First-principles data

| compound | system | functional | remark | result |
|---|---|---|---|---|
| amorphous In-Ga oxide (In:Ga = 3:1) | O atom (bonded to 3 In and 1 Ga; 3.33 Å from the defect) at an O vacancy holding one H (charge +1; as H on metal; the missing O was bonded to 3 In and 1 Ga; nearest metals In at 2.0 Å, In at 2.2 Å, In at 2.3 Å, Ga at 2.9 Å and In at 3.7 Å) | LAK on r2SCAN geometries | such values missed their lab check; a learned potential made the glass; the sign means little, as η is near 1 | electric quadrupole coupling constant C_Q of the O-17 nucleus 1.68 MHz |
| SiO₂(101) (α-cristobalite, single SiOH: 4.9 nm⁻²) | C atom (in C8H19MoN2O; bonded to 3 H and C; one of 6 alike) of the adsorbed product of the step O-Mo(NtBu)2(NMe2)* + H2O → O-Mo(NtBu)2(OH)* + HNMe2 (earlier: Mo(NtBu)2(NMe2)2 binds at O-H and loses NMe2 as HNMe2), at a coverage of 0.61/nm² | PBEsol ΔSCF on r2SCAN+rVV10 geometries | not checked against measurements; the product may have lower forms | core-level C 1s binding-energy shift (relative to C bonded to 3 H and C in gaseous Mo(NtBu)2(NMe2)2) 0.20 eV |